DFT results

At the RPBE level, hydrogen impurity at the CSL Σ3 (111)[1-10] symmetric tilt boundary in face-centred cubic iridium (A = 0.77 nm² per solute) (remark: the same calculation in r2SCAN missed its lab check) shows an E_seg,min (from a bulk Ir interstitial site, negative if bound) of 0.00 eV.